Simulation summary

DFT (PBEsol) run on ordered PtIn0.5Ga0.5 in P4/mmm (remark: doubtful) finished: average electron speed at the Fermi level = 6.977 10⁵ m/s
r2SCAN+SOC run on PtCoO2 in R-3m, +3% biaxial strain in the (10-10) plane, other dimensions held finished: average electron speed at the Fermi level = 5.871 10⁵ m/s, strain energy Es = 36.71 meV atom⁻¹, mean in-plane normal stress in the tension-positive convention = 17.75 GPa
DFT (PBEsol) run on MgCuIn in I4mm (remark: doubtful) finished: average electron speed at the Fermi level = 9.716 10⁵ m/s
DFT (PBEsol) run on LuLaC2 in R-3m, on the lattice of LuLaO2 (remark: doubtful) finished: average electron speed at the Fermi level = 2.616 10⁵ m/s
r2SCAN+SOC run on ordered Ga0.25Al0.75 in Cmmm (remark: doubtful) finished: average electron speed at the Fermi level = 12.33 10⁵ m/s
DFT (PBEsol) run on PdAg in Pm-3m finished: average electron speed at the Fermi level = 3.824 10⁵ m/s, G_VRH = 30.90 GPa, Young's modulus E in the Hill approximation = 86.85 GPa, c11 = 154.3 GPa, c12 = 152.2 GPa, c44 = 97.89 GPa
HSE06 hybrid DFT run on Sr2Ag in I4/mmm, on the lattice of Ba2Ag finished: average electron speed at the Fermi level = 5.102 10⁵ m/s
HSE06 hybrid DFT run on MgZr3 in I4/mmm, -0.75% biaxial strain in the (001) plane finished: average electron speed at the Fermi level = 2.830 10⁵ m/s, strain energy Es = 1.316 meV atom⁻¹, mean in-plane normal stress in the tension-positive convention = -1.212 GPa
r2SCAN meta-GGA run on PtCu3 in Pm-3m, +1.2% biaxial strain in the (001) plane (remark: doubtful) finished: average electron speed at the Fermi level = 6.063 10⁵ m/s
DFT-LDA run on Pd3Cu in I4/mmm finished: average electron speed at the Fermi level = 2.461 10⁵ m/s
LDA (VWN) run on ZrS in P4/nmm, +1% biaxial strain in the (001) plane (remark: doubtful) finished: average electron speed at the Fermi level = 4.772 10⁵ m/s
DFT (PBEsol) run on TiHf2Ga in P4/mmm, on the lattice of TiNb2Ga (remark: doubtful) finished: average electron speed at the Fermi level = 2.368 10⁵ m/s
DFT-LDA run on Zr2PdGa in P4/mmm (remark: doubtful) finished: average electron speed at the Fermi level = 3.550 10⁵ m/s
HSEsol run on ScLaAgCu in F-43m (remark: doubtful) finished: average electron speed at the Fermi level = 4.607 10⁵ m/s
MS-B86bl run on NiAs-type ScTe (remark: doubtful) finished: average electron speed at the Fermi level = 3.170 10⁵ m/s
SCAN run on B2 MnPd, +1.2% biaxial strain in the (001) plane (remark: not the ground state; doubtful) finished: average electron speed at the Fermi level = 6.515 10⁵ m/s
HSE06 hybrid DFT run on ScNb2Si in P4/mmm (remark: doubtful) finished: average electron speed at the Fermi level = 3.753 10⁵ m/s
r2SCAN meta-GGA run on hcp Rh in P63/mmc, at 12 GPa (remark: doubtful) finished: average electron speed at the Fermi level = 4.133 10⁵ m/s
DFT (PBEsol) run on SrPdCu2 in R-3m, on the lattice of SrAgCu2 finished: average electron speed at the Fermi level = 6.602 10⁵ m/s, direction-averaged Drude plasma frequency = 5.490 eV, Drude plasma frequency for light polarized in the basal plane = 6.189 eV, unscreened plasma frequency along c = 3.715 eV, (ρλ)_avg over directions = 12.74 10⁻¹⁶ Ω m², resistivity–mean free path product in the basal plane = 10.10 10⁻¹⁶ Ω m²
optB86b-vdW run on ScNb2Zn in P4/mmm (remark: doubtful) finished: average electron speed at the Fermi level = 2.533 10⁵ m/s
DFT-LDA run on Ga2Zn in C2/m (remark: doubtful) finished: average electron speed at the Fermi level = 13.23 10⁵ m/s
DFT (PBEsol) run on HgBiP in P3m1 (remark: doubtful) finished: average electron speed at the Fermi level = 8.342 10⁵ m/s
r2SCAN meta-GGA run on NbCu2 in I4/mmm (remark: doubtful) finished: average electron speed at the Fermi level = 5.191 10⁵ m/s
DFT (PBEsol) run on Ba2SrNa in F-43m, on the lattice of Ba2SrCa (remark: doubtful) finished: average electron speed at the Fermi level = 2.485 10⁵ m/s